First-principles data

formula	symmetry	case	functional	remark	E_f [eV per atom]	experiment
A15 Ti3Ir	-	-	SevenNet-0 (machine-learned potential)	-	-0.65	-
Fe8Au	Immm	FM spin arrangement	MS-PBEl	doubtful: it includes the strain energy of another functional's geometry	0.03	-
Mg2LaPt	Cmcm	-	r2SCAN+SOC	doubtful: it includes the strain energy of another functional's geometry	-0.74	-
Cs3NbO4	Imm2	-	r²SCAN	-	-2.39	-
ZrRu3N4	Cmmm	-	MACE-MPA-0 (machine-learned potential)	-	0.07	-
Ni3AuC	Pm-3m	-	GGA-PBEsol	-	0.06	-
La2Co4SiGeN2	Amm2	FM spin arrangement	HSE	doubtful: it includes the strain energy of another functional's geometry	-0.56	-
ZrCo2In	Fm-3m	-	PET-OMat-S (machine-learned potential)	-	-0.28	-
Rb2UO4	Cmmm	-	SevenNet-l3i5 (machine-learned potential)	-	-2.58	Rb2UO4 (I4/mmm): formation enthalpy = -452 kcal/mol (298 K, solution-reaction calorimetry)
Be4CdTe5	P3m1	-	GGA-PBEsol	-	-0.29	-
Au3RuF7	Imm2	-	r²SCAN	doubtful: it includes the strain energy of another functional's geometry	-1.16	-
PbZnSTe	I-4m2	-	HSE	-	-0.33	-
Ir5Cu2Ni	R-3m	-	MACE-MPA-0 (machine-learned potential)	-	0.30	-
Zr4B3C	Pm-3m	-	r²SCAN	-	-0.58	-
YZrPt2	P4/mmm	-	HSE	doubtful: it includes the strain energy of another functional's geometry	-1.22	-
MnFeSe2F2	Pm	-	rev-vdW-DF2	-	-1.05	-
Pt2NiCu5	C2/m	-	PET-OMat-S (machine-learned potential)	-	-0.04	-
ZnTi2O4	Fd-3m	-	GGA-PBEsol	-	-2.55	-
Sc2AlInSe6	Cm	-	MS1	doubtful: it includes the strain energy of another functional's geometry	-1.19	-
Cr2N	P42/mnm	-	mBEEF	-	-0.01	Cr2N (P-31m): formation enthalpy = -30 kcal/mol (298.15 K)
CaH2Te2	P-3m1	-	rVV10	-	-0.45	-
TiTaRu2Ga4	P4mm	-	GGA-PBEsol	-	-0.29	-
TiB2	R-3m	-	GGA-PBEsol	-	-0.71	TiB2 (P6/mmm): formation enthalpy = -1.04 eV/atom (298 K)
BaAu	Pnma	-	WC	doubtful: it includes the strain energy of another functional's geometry	-0.70	-
SrCaNi2Al6	Amm2	-	LDA	doubtful: it includes the strain energy of another functional's geometry	-0.38	-
Au3In2	P-3m1	-	LDA	doubtful: it includes the strain energy of another functional's geometry	-0.16	-
MgScBi	P4/nmm	-	r²SCAN	-	-0.47	-
Fe3Ni2	P4/mmm	-	HSE	doubtful: it relaxed to a cell whose proportions differ from the given one's by over 8%	-0.17	-
TiNiAgAl	F-43m	-	vdW-DF-cx	-	-0.19	-
In3Al4AsSb6	R3m	-	WC	doubtful: it includes the strain energy of another functional's geometry	-0.12	-
Cd3Zn2S2Te3	Imm2	-	PBEsol+SOC	-	-0.47	-
IrNiCuAl	Pmmm	-	HSE	doubtful: it includes the strain energy of another functional's geometry	-0.42	-